DFT results

At the r2SCAN level, TaW6Al (P4/mmm) shows a lattice constant a of 4.485 Å and a lattice constant c of 6.363 Å.

According to N12, Au4AgIn (C2/m) has a volume of 17.9 Å³/atom.

At the r2SCAN level, GdHg(110) surface (Pm3̄m) (13.1 Å slab) shows a magnetic moment of 3.95 μB/atom.

At the PBEsol level, RbLiPbCl₆(112̄0) surface (P312) (6.6 Å slab) shows an ionization potential of 7.57 eV.